{"formula": "orthorhombic cobalt diselenide(010) slab", "case": "film thickness 8.6 Å", "xc": "LDA", "density of states within about 0.2 eV of the Fermi level [states/eV per atom]": 0.730}
{"formula": "tetragonal Ti₃VFe₄(110) slab", "sg": "P4/mmm", "case": "film thickness 6.1 Å", "xc": "PBEsol", "surface energy [J/m²]": 2.8}
{"formula": "1T-niobium(IV) telluride", "sg": "P-3m1", "xc": "r2SCAN", "remark": "doubtful: it includes the strain energy of another functional's geometry", "formation energy [eV per atom]": -0.5}
{"formula": "La2Rh3PtP4", "sg": "C222", "case": "Au substituting for Rh (4-fold site), 1 in 9", "xc": "vdW-DF3-opt2", "density of states within about 0.4 eV of the Fermi level [states/eV per atom]": 0.424}
{"formula": "Hf2NiCu3Ga2", "sg": "P3m1", "xc": "r²SCAN+rVV10", "volume [Å³ per atom]": 15}
{"formula": "thortveitite-type scandium digermanate", "sg": "C2/m", "case": "Sc-site Pb, substituted fraction x = 1/6", "xc": "HSE06", "substitution energy [eV]": 7.8}
{"formula": "CsRbZn2P2", "sg": "P-3m1", "xc": "HISS", "computed band gap [eV]": 1.5}
{"formula": "tetragonal Ti₅Ru₄Al(110) slab", "sg": "P4/mmm", "case": "film thickness 8.7 Å", "xc": "r2SCAN", "work function [eV]": 4.6}